| Compound | Symmetry | System | Theory | Remark | Result |
|---|---|---|---|---|---|
| AlBP2 | #160 | - | r2SCAN | - | calculated lowest direct band-gap energy E_dir 1.582 eV |
| Au2SiSe3 | Cmc21 | - | LDA | doubtful: it relaxed to a cell whose proportions differ from the given one's by over 8% | average volume per atom 23.3 Å³/atom |
| PdNiSn | P-62m | - | HSE06 | - | formation energy from the elements -0.43 eV/atom |
| Fe5Co2Ni | #139 | - | BEEF-vdW | - | density of states N(E) averaged over approximately E_F ± 0.2 eV 0.849 states/eV per atom; spin polarization near the Fermi level -64.92 %; maximum atom-resolved spin moment 2.714 μ_B |
| Co2Cu | #140 | - | r2SCAN | - | magnetic moment per atom 1.25 Bohr magnetons per atom |
| LuNi3Si2 | #191 | under biaxial strain of +0.5% in the (0001) plane | r2SCAN | - | lattice parameter a 5.104 angstrom; unit cell dimension c 3.576 angstrom; volumetric mass density 8.382 g/cc; average nearest-neighbor distance 2.422 angstrom; shortest Lu–neighbor distance in the first coordination shell 2.947 angstrom; distance from Lu to its farthest first-shell neighbor 3.116 angstrom |
| W4BC | #13 | under biaxial strain of +0.75% in the (100) plane | PBEsol | - | average volume per atom 12.7 Å³/atom |
| ordered Al0.8Ga0.2As | #82 | - | DD-r2SCANH | - | calculated bandgap energy 2.25 eV |